DFT results

Within DFT-r2SCAN, TiRh4Zn2Ge (P4/mmm) is found to have a number of 4s electrons per germanium atom in filled states of 1.4, an occupied Ge 4s band center relative to the Fermi level of -10.35 eV, a number of 4p electrons per germanium atom in filled states of 3.0 and an occupied Ge 4p band center relative to the Fermi level of -5.02 eV.
Within DFT-r2SCAN, O8 Rb1 S2 Y1 (P-3, No. 147) is found to have a number of 2p electrons per oxygen atom in filled states of 4.9 and a normalized first moment of the occupied O 2p projected density of states about the VBM of -2.53 eV.
Within DFT-r2SCAN, Ag1 Ca4 Sn3 (P4/mmm, No. 123) is found to have a number of 4d electrons per silver atom in filled states of 9.9, an occupied Ag 4d band center relative to the Fermi level of -4.92 eV, a number of 5s electrons per tin atom in filled states of 1.7, an occupied Sn 5s band center relative to the Fermi level of -7.29 eV, a number of 5p electrons per tin atom in filled states of 3.7 and an occupied Sn 5p band center relative to the Fermi level of -2.01 eV.
Within DFT-r2SCAN, BaPrSn2S6 (Pmc21) is found to have a number of 3p electrons per sulfur atom in filled states of 4.8 and a normalized first moment of the occupied S 3p projected density of states about the VBM of -2.37 eV.